DFT results

| Compound | Symmetry | System | Functional | Result |
|---|---|---|---|---|
| stannite Cu₂MnSnS₄ | I4̄2m | - | r2SCAN meta-GGA | rms displacement at 298 K (S, c) 0.099 Å; rms displacement at 298 K (S, perpendicular to c) 0.102 Å |
| rhombohedral ZrBr | R3̄m | electron transport | HSE06 + spin-orbit coupling | highest power factor over relaxation time (300 K) 33 ×10¹⁰ W/(m K² s); highest power factor over relaxation time (600 K) 57 ×10¹⁰ W/(m K² s); highest power factor over relaxation time (900 K) 59 ×10¹⁰ W/(m K² s) |
| orthorhombic Rb₂Al₂Si₃O₁₀ | Fdd2 | - | r2SCAN meta-GGA | mean on site force constant (Rb) 26 N/m; mean on site force constant (Al) 474 N/m; mean on site force constant (Si) 777 N/m; mean on site force constant (O) 352 N/m |
| orthorhombic ScCuSi | Pnma | - | r2SCAN meta-GGA | phonon-limited resistivity at 300 K 49 μΩ cm |
| orthorhombic La₃O₄Br | Cmcm | at 300 K | r2SCAN meta-GGA | frequency below which heat is carried in 100 nm grains (50%) 82 cm-1; frequency below which heat is carried in 100 nm grains (90%) 230 cm-1 |
| hexagonal ordered WSe₁.₅S₀.₅ | P6̄m2 | at 300 K | r²SCAN+rVV10 | median free path (heat carriers) 230 nm; median speed (heat carriers) 2.6 km/s; median lifetime (heat carriers) 62 ps |
| orthorhombic Y₂W₃O₁₂ | Pbcn | electron transport | HSE06 hybrid DFT | Seebeck coefficient at 900 K (doping 1e+18 per cm³) -718 μV/K; Seebeck coefficient at 900 K (doping 1e+19 per cm³) -519 μV/K; Seebeck coefficient at 900 K (doping 1e+20 per cm³) -322 μV/K; Seebeck coefficient at 900 K (doping 1e+21 per cm³) -130 μV/K |
| rhombohedral Ag₃AsS₃ | R3c | electron transport | HSE06 + spin-orbit coupling | Seebeck coefficient at 900 K (doping 1e+18 per cm³) -681 μV/K; Seebeck coefficient at 900 K (doping 1e+19 per cm³) -483 μV/K; Seebeck coefficient at 900 K (doping 1e+20 per cm³) -289 μV/K; Seebeck coefficient at 900 K (doping 1e+21 per cm³) -115 μV/K |